DFT results

* trigonal Be2CdTe4Zn (space group No. 156): r2SCAN atomic volume 27.1 Å³/atom
* tetragonal GeMo2Si7W2 (space group No. 107): PBEsol atomic volume 13.5 Å³/atom